LAK on r2SCAN geometries run on glassy InGaZnO4, In atom (bonded to 5 O; to 6 O without the defect; 2.54 Å from the defect) at an O vacancy (charge +2; the missing O was bonded to 3 In and 1 Ga; nearest metals In at 2.1 Å, Ga at 2.3 Å, In at 2.5 Å, In at 3.0 Å and Ga at 3.3 Å) (remark: such values missed their lab check, which had only other elements; a learned potential made the glass; includes a lasting rearrangement of the glass) finished: quadrupole coupling C_Q of ¹¹⁵In = -199 MHz
HISS run on monoclinic HfO2 (space group P21/c), N on O's site, on the O site with 3 Hf neighbours at a mean 2.08 Å, net spin 1 μB at charge 0 and 0 μB at charge -1, in a metastable form at charge -1 (remark: one charge is never the lowest (negative U); such barriers missed their lab check, and real ones can be far lower) finished: classical capture barrier from the configuration-coordinate curves (electron capture at charge 0) = 1.30 eV, Marcus capture barrier (electron capture at charge 0) = 1.16 eV
r2SCAN run on amorphous 1:1:4 indium-gallium-zinc oxide, O atom (bonded to 2 Ga and 2 Zn; to 2 Ga and 1 Zn without the defect; 3.03 Å from the defect) at interstitial H (charge -1; as H on metal; nearest metals Zn at 1.6 Å, Zn at 1.9 Å, Zn at 2.6 Å, Zn at 2.8 Å and Zn at 2.9 Å) (remark: such values missed their lab check; a learned potential made the glass; usually not the lowest form at this charge; includes a lasting rearrangement of the glass) finished: quadrupole coupling C_Q of ¹⁷O = 5.60 MHz, field-gradient asymmetry η = 0.37
r2SCAN-D4//ωB97X-D3(BJ) run on I⁻ production by DEA to gas-phase CF3CH2I with CF3CH2 as the neutral fragment, parent molecule: 1,1,1-trifluoro-2-iodoethane (remark: not checked against measurements) finished: thermochemical threshold energy at 0 K = -0.86 eV
harmonic transition-state theory on r2SCAN+rVV10//rev-vdW-DF2 run on reaction MoCp(CO)2(NO)* → Mo(CO)2(NO)* + (Cp)* on Mo(110) (remark: the same calculation in rev-vdW-DF2 missed its lab check on barriers; it probably has a faster way to split; DFT didn't follow the whole path) finished: log10 of the forward rate constant in s⁻¹ (200 °C) = -16.3, log10 of the forward rate constant in s⁻¹ (300 °C) = -11.1, log10 of the forward rate constant in s⁻¹ (400 °C) = -7.4, log10 of the backward rate constant in s⁻¹ (300 °C, per site at unit coverages) = -11.4, log10 of the reaction probability per collision from the gas (300 °C) = 0.0
CCSD(T)-corrected RPA+rSE//r2SCAN+rVV10 run on EtOH adsorbed on bare Si(100), with buckled dimers (p(2×2)), undissociated, 0.85 molecules/nm² (remark: this method missed its lab check) finished: adsorption energy (negative if bound) = -1.29 eV
r2SCAN+rVV10 run on tBuNH2 adsorbed on bare Ru(0001), coverage 0.99 per nm², intact finished: net Bader charge on the adsorbate = 0.11 e, work function change on adsorption = -1.37 eV
r2SCAN+rVV10 run on a free-standing (011) film of 12 cation layers cut from polar orthorhombic (Pca21) Hf0.5Zr0.5O2, polar axis c, Hf and Zr in alternate planes, with 1 × (F⁻ added on the positive face and O replaced by F on the negative face) per 37 Å² cell (remark: not checked against measurements) finished: effective coordination number in cation layer 1 (counted from the polarization's positive face) = 5.5, effective coordination number in cation layer 2 (counted from the polarization's positive face) = 6.5, effective coordination number in cation layer 3 (counted from the polarization's positive face) = 6.8, effective coordination number in cation layer 4 (counted from the polarization's positive face) = 6.7, effective coordination number in cation layer 5 (counted from the polarization's positive face) = 6.8, effective coordination number in cation layer 6 (counted from the polarization's positive face) = 6.8